{"formula": "K2 Li1 Na1 O4 Pb1", "sg": "Cm", "xc": "DFT (PBEsol)", "remark": "doubtful: the cell and its end members may not have kept one structure", "mixing energy relative to K2Li2PbO4 and K2Na2PbO4 in the C2/m structure [meV/atom]": 58.28}